{"compound": "PbMg(TeO₃)₂", "space_group": "R3̄", "method": "AFQMC on cohesion (with the RPA's size correction)", "AFQMC cohesive energy [eV per atom]": 3.93, "relative correlation contribution to the cohesive energy [%]": 60}
{"compound": "CaBe₂(BO₃)₂", "space_group": "P1̄", "method": "AFQMC on cohesion (with the RPA's size correction)", "AFQMC cohesive energy [eV per atom]": 6.36, "relative correlation contribution to the cohesive energy [%]": 25}
{"compound": "K4OBr2", "space_group": "I4/mmm", "method": "AFQMC on cohesion (with the RPA's size correction)", "AFQMC cohesive energy [eV per atom]": 2.94, "relative correlation contribution to the cohesive energy [%]": 36}
{"compound": "B₂O₃ (boric oxide)", "space_group": "Fdd2", "method": "AFQMC on cohesion (with the RPA's size correction)", "AFQMC cohesive energy [eV per atom]": 6.57, "relative correlation contribution to the cohesive energy [%]": 25, "expt.": "B2O3 (phase not stated): cohesive energy = 3145.7 kJ/mol, or 6.5206 eV per atom (298.15 K, enthalpy of atomisation at 298 K)"}
{"compound": "NaAgF4", "space_group": "C2/m", "method": "AFQMC on cohesion (with the RPA's size correction)", "AFQMC cohesive energy [eV per atom]": 2.94, "relative correlation contribution to the cohesive energy [%]": 49}
{"compound": "NaSi₂N₃", "space_group": "Cmc2₁", "method": "AFQMC on cohesion (with the RPA's size correction)", "AFQMC cohesive energy [eV per atom]": 5.41, "relative correlation contribution to the cohesive energy [%]": 38}
{"compound": "Tl₂HgGeTe₄", "space_group": "I4̄2m", "method": "AFQMC on cohesion (with the RPA's size correction)", "AFQMC cohesive energy [eV per atom]": 2.58, "relative correlation contribution to the cohesive energy [%]": 63}
{"compound": "CsZnN", "space_group": "Cmcm", "method": "AFQMC on cohesion (with the RPA's size correction)", "AFQMC cohesive energy [eV per atom]": 2.33, "relative correlation contribution to the cohesive energy [%]": 74}
{"compound": "Sr₄SeS₃", "space_group": "C2/m", "method": "AFQMC on cohesion (with the RPA's size correction)", "AFQMC cohesive energy [eV per atom]": 4.74, "relative correlation contribution to the cohesive energy [%]": 27}
{"compound": "wurtzite-derived beryllium silicon nitride", "method": "AFQMC on cohesion (with the RPA's size correction)", "AFQMC cohesive energy [eV per atom]": 5.92, "relative correlation contribution to the cohesive energy [%]": 33}
{"compound": "Be₂NF", "space_group": "R3̄m", "method": "AFQMC on cohesion (with the RPA's size correction)", "AFQMC cohesive energy [eV per atom]": 5.22, "relative correlation contribution to the cohesive energy [%]": 26}
{"compound": "CsICl₂ (caesium dichloroiodide)", "space_group": "R3̄m", "method": "AFQMC on cohesion (with the RPA's size correction)", "AFQMC cohesive energy [eV per atom]": 2.54, "relative correlation contribution to the cohesive energy [%]": 46}
{"compound": "B2 thallous bromide", "method": "AFQMC on cohesion (with the RPA's size correction)", "AFQMC cohesive energy [eV per atom]": 2.83, "relative correlation contribution to the cohesive energy [%]": 42, "expt.": "cohesive energy = 2.4 eV per atom"}
{"compound": "CsCl-type rubidium bromide", "method": "AFQMC on cohesion (with the RPA's size correction)", "AFQMC cohesive energy [eV per atom]": 3.10, "relative correlation contribution to the cohesive energy [%]": 28, "expt.": "RbBr (Fm-3m): cohesive energy = 141.6 kcal/mol (298 K)"}